Calculated properties

Compound; Space group; System; Theory; Result; measured
hexagonal WO3; P6/mmm; +3% shear strain between [11-20] and [1-100]; HSE06@PBE; calculated E_g^dir 2.841 eV; unstrained WO3 (P21/c): smallest direct gap 3.5 eV (direct optical gap, photoelectrochemical)
SnMgO2; -; 2D form, in-plane strain: -2%, biaxial; r²SCAN; electron effective mass 0.64 m0; -
ferroelectric LiTaO3; -; -; PET-OMat-S (machine-learned potential); "modulus of rigidity (Hill average) 85.22 GPa; modulus of elasticity (Hill average) 207.7 GPa; C11 219.9 GPa; C12 47.76 GPa; C13 80.26 GPa; C33 262.1 GPa"; shear modulus 92.02 GPa (trigonal, 298 K, Hill average of single-crystal elastic constants), Young's modulus 200 GPa (approximate value), C11 233 GPa (single crystal, 298 K, constant field), C12 47 GPa (single crystal, 298 K), C13 79 GPa, C33 275 GPa (single crystal, 298 K)
In4Ga2P5As; Pm; (100) plane strained biaxially by -2%; optB88-vdW; calculated energy band gap 0.21 eV; -
Zr3CN2; P-3m1; (11-20) plane strained biaxially by +1.5%; r²SCAN; density of states N(E) averaged over approximately E_F ± 0.2 eV 0.300 states/eV per atom; -
Hg6S5Te; P3m1; -; Stillinger-Weber (force field); "modulus of rigidity (Hill average) 20.81 GPa; modulus of elasticity (Hill average) 56.26 GPa; C11 91.06 GPa; C12 50.61 GPa; C13 46.82 GPa; C33 98.26 GPa"; -
CsCl-type MgSc; -; -; LDA; "density of states N(E) averaged over approximately E_F ± 0.2 eV 1.287 states/eV per atom; ⟨v_F⟩ 2.915 10⁵ m/s"; -
PbCdTe2; I4/mcm; -; r²SCAN; V/N 30.6 Å³ per atom; -